Simulation summary

We ran r²SCAN on a neutral nitrogen interstitial in orthorhombic In1 N6 Sc5 (Pmmm, No. 47) (48 atoms/cell) and found that its total spin magnetic moment of the cell is 1 Bohr magnetons and its maximum site-projected spin moment is 0.195 Bohr magnetons.